Calculated properties

InN in F-43m, Fe replacing In, 1 in 16 by AM05 → net spin moment of the cell 4.926 μB, largest spin moment on one atom 3.359 μB
ordered Ge0.625Si0.375 in Cm by r2SCAN → calculated widest gap near the Fermi level 0.306 eV, calculated gap between filled and empty levels 0.306 eV
ordered Mg0.4Zn0.6O in R3m, N replacing O (site 4 of 5), 20% N by PBE (remark: doubtful) → net spin moment of the cell 0.177 μB, largest spin moment on one atom 0.083 μB
TiV3CoPd3Si4 in Pm by PBEsol → magnetic moment 0.10 μB per atom